Crystal; Symmetry; Case; Functional; Remark; Result; measured
WMo3N4; P-3m1; neutral O interstitial, 32-atom cell; DFT (PBE); -; N(E) within ~0.4 eV of E_F 0.396 states/eV per atom; -
Os2P2NCl; Pc; -; PET-OMAD-S (machine-learned potential); -; K_0 199 GPa; -
Zn6TeS2Se3; C2; (100)-oriented surface, 17.9 Å film; DFT (PBEsol); -; ionization potential 5.5 eV; -
tin magnesium oxide (SnMgO2); P2_1/m; (010)-oriented surface, 7.0 Å film; PBE+D3(BJ); -; calculated E_g^dir 1.723 eV; -
Ga2AlAsSb2; Cm; neutral Al interstitial, 36-atom cell, from the pure elements; AM05; doubtful: it includes the strain energy of another functional's geometry; formation enthalpy 1.1 eV; -
ZnAl2P2I2; Fmm2; two-dimensional (2D) nanosheet, 1 layer; hybrid DFT (HSE06); doubtful; E_vac − E_CBM 3.2 eV; -
AgO4I; I-42m; (110)-oriented surface, 14.7 Å film; DFT (r2SCAN); -; calculated E_gap 0.5 eV; bulk AgO4I (I41/a): band gap 1.69 eV (direct)
W-Re compound W2Re; Fmmm; (001)-oriented surface, 13.3 Å film; DFT (PBEsol); -; "mean nearest-neighbour (NN) spacing 2.661 Å; extent of the slab's atomic coordinates along the surface normal 10.92 Å; minimum distance between any two atoms 2.635 Å"; -